Simulation summary

## Sr2NiCu (P63/mmc), (10-10) surface, 7.2 Å film
r²SCAN+rVV10 results
surface energy: 0.92 J/m2

## trigonal Zr3S5Te (P31m), freestanding sheet, 3 layers
MGGAC results
electron affinity: 5.35 eV

## orthorhombic Sc5PBi2As2 (Imm2)
GAM results
remark: doubtful: it includes the strain energy of another functional's geometry
formation energy: -0.46 eV/atom

## tetragonal NbRuO4 (P-421m)
DFT (PBEsol) results
calculated band gap: 0.00 eV

## L12-ordered PtFe3, vanadium on the Pt site, 1 in 8
BEEF-vdW results
remark: doubtful
substitution energy: 0.63 eV

## monoclinic CuNa2F4 (P21/c)
DFT (PBEsol) results
magnetic moment: 0.14 μB/atom

## Ti3TaSn2 (P-3m1), neutral Ta vacancy, 54-atom cell, from the pure elements
DFT (PBEsol) results
formation energy: 1.77 eV

## In2Au4SbBi (I4/mmm), neutral In vacancy, 32-atom cell, from the pure elements
optB88-vdW results
remark: doubtful: it includes the strain energy of another functional's geometry
formation energy: 0.21 eV

## cubic W4NbZr (F-43m), Sc on the Zr site (ScZr), 1 in 4
HSE06 hybrid DFT results
density of states within about 0.4 eV of the Fermi level: 0.344 states/eV per atom

## tetragonal Pd5LaP (P4/mmm), Se on the P site (SeP), 1 in 4
r2SCAN meta-GGA results
substitution energy: 1.01 eV

## monoclinic HgInAuAg5Mg4 (P2/m)
PET-MAD-S 1.6 (machine-learned potential) results
formation energy: -0.21 eV/atom

## α-copper pyroarsenate, neutral vacant O site (VO) (site 3 of 4), 44-atom cell
HSE06 hybrid DFT results
remark: not the ground state
calculated widest gap near the Fermi level: 2.384 eV
calculated gap between filled and empty levels: 2.384 eV
largest spin moment on one atom: 0.805 μB

## monoclinic ZrCu2STe2 (C2/m)
DFT (PBEsol) results
lowest optical phonon at the zone centre (negative if imaginary): 39.08 cm⁻¹

## tetragonal NiLaGeN (P4/nmm), neutral antisite Ni on the Ge sublattice (NiGe), 32-atom cell, from the pure elements
vdW-DF2 results
remark: doubtful: it includes the strain energy of another functional's geometry
formation energy: 0.42 eV

## orthorhombic SnZnKCs (Ama2), (010) surface plane, 12.3 Å film
DFT (PBEsol) results
surface energy: 0.40 J/m2

## tetragonal Ir5Ge7 (I4mm), neutral antisite Ir on the Ge sublattice (IrGe) (5-fold site), 36-atom cell, Ge-rich
r2SCAN meta-GGA results
formation energy: 3.78 eV